## Nb2Sn3Pb in Fdd2
DFT-PBEsol results
calculated VBM–CBM gap: 0.00 eV

## intermetallic Mo₃Zn in Pm3̄n, #223
HISS results
DOS near EF (about ±0.4 eV): 0.467 states/eV per atom

## Sr3Zn3Ga in P-1, Al substituting for Zn (next to 2 Zn), 1 in 12
DFT-r2SCAN results
lattice constant a: 4.671 Å
cell length b: 6.107 Å
unit-cell parameter c: 15.05 Å
average distance from the impurity site to the 2 nearest atoms: 2.633 Å
per-atom volume change ΔV/V0: 0.550 %

## calcium palladium antimonide (Ca₂Pd₃Sb₂) in C2/m, #12, neutral antimony vacancy, supercell of 28 atoms
HSE12s results
DOS near EF (about ±0.4 eV): 0.294 states/eV per atom

## iron indium oxide (FeIn₂O₄) in I4₁/amd, #141, neutral antisite indium on the iron sublattice, supercell of 28 atoms
PBEsol+DMFT results
maximum dynamically screened moment of a d shell in the paramagnetic state: 3.875 μ_B
max. instantaneous d moment: 3.893 μ_B

## Sc₂SbTe in P4/mmm, #123, selenium atom occupying a tellurium lattice site, 1 in every 8 substituted
DFT (LDA) results
DOS near EF (about ±0.4 eV): 0.511 states/eV per atom

## YCo3Cu2 in P6/mmm, neutral B interstitial, 36-atom cell, from the pure elements
SevenNet-l3i5 (machine-learned potential) results
formation energy: 0.29 eV

## intermetallic YbHgSn in P6₃mc, #186, (112̄0) facet, film 9.6 angstroms in thickness
DFT-r2SCAN results
remark: 4f levels left out
calculated VBM–CBM gap: 0.00 eV

## Sn₂Si₇C in R3m, #160, (112̄0) facet, film 7.7 angstroms in thickness
DFT-HSE06 results
WF: 4.54 eV

## intermetallic VZnGa₂ in I4̄m2, #119, (100) facet, film 5.4 angstroms in thickness
DFT (LDA) results
WF: 4.27 eV

## intermetallic CaLaZnIn in F4̄3m, #216
PET-OMAD-S (machine-learned potential) results
bulk modulus B0: 46 GPa

## Na2AcYS4 in P2/m, As substituting for S (next to 2 Ac, 3 Na and 1 Y), 1 in 16
DFT-r2SCAN results
lattice constant a: 7.116 Å
cell length b: 4.160 Å
unit-cell parameter c: 7.272 Å
average distance from the impurity site to the 6 nearest atoms: 3.011 Å
per-atom volume change ΔV/V0: 1.124 %

## intermetallic Nb₂V₃Fe in P6₃/mmc, #194, (101̄0) facet, film 8.6 angstroms in thickness
DFT-PBEsol results
DOS near EF (about ±0.2 eV): 1.244 states/eV per atom

## RhAsP in P21/c, (001) surface, 5.5 Å film
DFT (LDA) results
calculated VBM–CBM gap: 0.00 eV

## sodium thulium sulfide (NaTmS₂) in R3̄m, #166, (112̄0) facet, film 3.9 angstroms in thickness
DFT-HSE06 results
max. atomic spin moment ms: 1.955 μ_B

## calcium manganese bromide (Ca₂MnBr₆) in C2/m, #12, nanosheet, thickness 1 layer
HSE12s results
E_vac − E_VBM: 7.88 eV